First-principles data

Crystal; Symmetry; Method; Result
ordered Rb0.5K0.5NO3; C2/c; r2SCAN meta-GGA; "per-atom electron population of the occupied O(2p) states 4.5; VBM-referenced center of mass of the occupied O 2p partial DOS -3.02 eV"
Rb2ZnGe; Cmcm; r2SCAN + SOC; "spin-orbit-induced spin splitting in the valence band 0.00 meV; valence-band spin-splitting coefficient α 0.00 eV Å; conduction-band spin splitting Δc 0.00 meV; conduction-band spin-splitting constant α 0.00 eV Å"
CaZnAl3; I-4m2; r2SCAN meta-GGA; "magnitude of CQ(Zn) 7.87 MHz; maximum zinc nuclear quadrupole resonance (NQR) frequency 2.36 MHz"
silver cobalt oxide; P6_3/mmc; r2SCAN+U shifted to the HSE06 gap; "long-wavelength refractive index 2.67; high-frequency dielectric constant 7.14; n(589 nm) 2.86; Δn (long-wavelength limit) 0.126; birefringence value (Δn) at λ = 589 nm 0.149; νd 11"